DFT results

When Sn2CuPd4La (R-3m) is calculated with DFT (r2SCAN), the nearest neighbours (Pd–Cu) is 2.58 Å, the nearest neighbours (Pd–Sn) is 2.66 Å and the nearest neighbours (La–Pd) is 3.18 Å.

When RbHg2InF8 (P-1) is calculated with DFT (r2SCAN), the nearest neighbours (In–F) is 2.04 Å, the nearest neighbours (Hg–F) is 2.09 Å and the nearest neighbours (Rb–F) is 2.71 Å.

We ran DFT (r2SCAN) on Zn2Cu8Ge (C2/m) and found that its nearest neighbours (Cu–Cu) is 2.50 Å, its nearest neighbours (Cu–Zn) is 2.50 Å and its nearest neighbours (Cu–Ge) is 2.54 Å.

When SnNpK2O6 (Fm-3m) is calculated with r2SCAN+U, the nearest neighbours (Np–O) is 2.06 Å, the nearest neighbours (Sn–O) is 2.07 Å and the nearest neighbours (K–O) is 2.92 Å.

When Ba2CuP2O8 (C2/m) is calculated with DFT (r2SCAN), the nearest neighbours (P–O) is 1.52 Å, the nearest neighbours (Cu–O) is 1.94 Å and the nearest neighbours (Ba–O) is 2.63 Å.

When C8H6CaO5 (P21/c) is calculated with r2SCAN+rVV10, the nearest neighbours (H–O) is 0.97 Å, the nearest neighbours (H–C) is 1.08 Å, the nearest neighbours (C–O) is 1.26 Å, the nearest neighbours (C–C) is 1.39 Å and the nearest neighbours (Ca–O) is 2.29 Å.

When OsLi5O5 (C2/m) is calculated with DFT (r2SCAN), the nearest neighbours (Os–O) is 1.92 Å and the nearest neighbours (Li–O) is 1.93 Å.

We ran r2SCAN+U on NiZnNa2F6 (P21/c) and found that its nearest neighbours (Ni–F) is 2.01 Å, its nearest neighbours (Zn–F) is 2.02 Å and its nearest neighbours (Na–F) is 2.26 Å.

When GaZn3Ir2 (C2/c) is calculated with DFT (r2SCAN), the nearest neighbours (Ir–Ga) is 2.50 Å and the nearest neighbours (Ir–Zn) is 2.53 Å.

We ran DFT (r2SCAN) on GaPtZr (P-62m) and found that its nearest neighbours (Pt–Ga) is 2.60 Å and its nearest neighbours (Zr–Pt) is 2.83 Å.

We ran r2SCAN+rVV10 on BiSn3 (Fm-3m) and found that its nearest neighbours (Sn–Bi) is 3.30 Å and its nearest neighbours (Sn–Sn) is 3.30 Å.

When AlCoFe7Nb3 (P3m1) is calculated with DFT (r2SCAN), the nearest neighbours (Fe–Fe) is 2.38 Å, the nearest neighbours (Fe–Co) is 2.40 Å, the nearest neighbours (Nb–Fe) is 2.77 Å and the nearest neighbours (Fe–Al) is 2.78 Å.

We ran DFT (r2SCAN) on AuLi5O4 (C2/m) and found that its nearest neighbours (Li–O) is 1.93 Å and its nearest neighbours (Au–O) is 2.01 Å.

When HfZr2TiCu2 (P4mm) is calculated with DFT (r2SCAN), the nearest neighbours (Ti–Cu) is 2.64 Å, the nearest neighbours (Hf–Cu) is 2.79 Å and the nearest neighbours (Zr–Cu) is 2.88 Å.

When Ac5O10Te2I3 (C2/m) is calculated with DFT (r2SCAN), the nearest neighbours (Te–O) is 1.86 Å, the nearest neighbours (Ac–O) is 2.45 Å and the nearest neighbours (Ac–I) is 3.54 Å.

We ran DFT (r2SCAN) on NpBa2CsO5 (Immm) and found that its nearest neighbours (Np–O) is 2.12 Å, its nearest neighbours (Ba–O) is 2.61 Å and its nearest neighbours (Cs–O) is 3.34 Å.

We ran DFT (r2SCAN) on ZnCaLi2F6 (R3) and found that its nearest neighbours (Li–F) is 1.90 Å, its nearest neighbours (Zn–F) is 2.01 Å and its nearest neighbours (Ca–F) is 2.21 Å.

When IrNbB3 (Cmcm) is calculated with DFT (r2SCAN), the nearest neighbours (B–B) is 1.81 Å, the nearest neighbours (Ir–B) is 2.18 Å and the nearest neighbours (Nb–B) is 2.44 Å.

When NiCo2Hf3 (Cmmm) is calculated with DFT (r2SCAN), the nearest neighbours (Hf–Co) is 2.74 Å and the nearest neighbours (Hf–Ni) is 2.74 Å.

We ran r2SCAN+rVV10 on InYSr2Te5 (Cmc21) and found that its nearest neighbours (In–Te) is 2.71 Å, its nearest neighbours (Y–Te) is 3.00 Å and its nearest neighbours (Sr–Te) is 3.35 Å.

We ran r2SCAN+rVV10 on Ba2Cd2As2O (P63/mmc) and found that its nearest neighbours (Cd–O) is 2.28 Å, its nearest neighbours (Ba–O) is 2.61 Å, its nearest neighbours (Cd–As) is 2.69 Å and its nearest neighbours (Ba–As) is 3.34 Å.

When Zn2Pt2Y (I4/mmm) is calculated with DFT (r2SCAN), the nearest neighbours (Pt–Zn) is 2.59 Å and the nearest neighbours (Y–Pt) is 3.02 Å.

We ran DFT (r2SCAN) on Fe25Mo4 (I-43m) and found that its nearest neighbours (Fe–Fe) is 2.38 Å and its nearest neighbours (Mo–Fe) is 2.55 Å.

When RbCuScSe3 (P21/m) is calculated with r2SCAN+rVV10, the nearest neighbours (Cu–Se) is 2.40 Å, the nearest neighbours (Sc–Se) is 2.68 Å and the nearest neighbours (Rb–Se) is 3.39 Å.

When Pt2CaGe2 (C2/m) is calculated with DFT (r2SCAN), the nearest neighbours (Pt–Ge) is 2.50 Å and the nearest neighbours (Ca–Ge) is 3.05 Å.

When NaLiPuCl5 (C2/c) is calculated with r2SCAN+U, the nearest neighbours (Li–Cl) is 2.35 Å, the nearest neighbours (Pu–Cl) is 2.71 Å and the nearest neighbours (Na–Cl) is 2.79 Å.

When Ac2HoRb3Te6 (C2/m) is calculated with r2SCAN+rVV10, the nearest neighbours (Ho–Te) is 3.12 Å, the nearest neighbours (Ac–Te) is 3.32 Å and the nearest neighbours (Rb–Te) is 3.61 Å.

We ran DFT (r2SCAN) on RhK3O3 (P-1) and found that its nearest neighbours (Rh–O) is 1.83 Å and its nearest neighbours (K–O) is 2.62 Å.

We ran DFT (r2SCAN) on Ga2Pt9Rh (P4/mmm) and found that its nearest neighbours (Pt–Ga) is 2.75 Å, its nearest neighbours (Pt–Pt) is 2.75 Å and its nearest neighbours (Rh–Pt) is 2.77 Å.

We ran r2SCAN+U on Li4Mn3Cr(PO4)4 (Pm) and found that its nearest neighbours (P–O) is 1.52 Å, its nearest neighbours (Cr–O) is 2.04 Å, its nearest neighbours (Li–O) is 2.09 Å and its nearest neighbours (Mn–O) is 2.12 Å.

We ran r2SCAN+rVV10 on TiGaCs2S4 (Fddd) and found that its nearest neighbours (Ga–S) is 2.29 Å, its nearest neighbours (Ti–S) is 2.33 Å and its nearest neighbours (Cs–S) is 3.67 Å.

We ran r2SCAN+rVV10 on TcRb2I4Cl2 (C2/m) and found that its nearest neighbours (Tc–Cl) is 2.36 Å, its nearest neighbours (Tc–I) is 2.75 Å and its nearest neighbours (Rb–Cl) is 3.35 Å.